Within LAK ΔSCF on r2SCAN geometries, an In atom (with a share of the trapped electrons; neighbours O at 2.09, 2.11, 2.23 and 2.39 Å; nearest metal In at 2.87 Å; 3.2 Å from the defect) at interstitial H (charge -1; as a hydroxyl; nearest metals Ga at 2.3 Å, Zn at 2.6 Å, In at 2.8 Å, In at 2.8 Å and Zn at 2.9 Å) in amorphous InGaZnO4 of low density (5.53 g/cm³) (remark: not checked against measurements; a learned potential made the glass; it may ionize in a larger cell; metals trap two of the electrons, and in HSE06 such forms are almost never as stable as charge +1; includes a lasting rearrangement of the glass; without the cell's charged background, about 0.2 eV higher per unit of positive charge) is found to have an In 3d BE shift vs. mean In BE of the defect-free film of -0.62 eV.